First-principles data

SrPd$_2$Sn(10$\bar{1}$7) surface (space group R$\bar{3}$m, no. 166) by DFT-PBEsol -> surface energy γ 0.88 J/m^2
CaLaAgSe$_3$(213) surface (space group Pnma, no. 62) by DFT-r2SCAN -> surface energy γ 0.62 J/m^2
Hf$_4$TaNbAl$_2$(104) surface (space group Amm2, no. 38) by DFT-r2SCAN -> surface energy γ 2.17 J/m^2
Bi$_3$Rh$_3$O$_{11}$(100) surface (space group Pn$\bar{3}$, no. 201) by DFT-PBEsol -> surface energy γ 1.02 J/m^2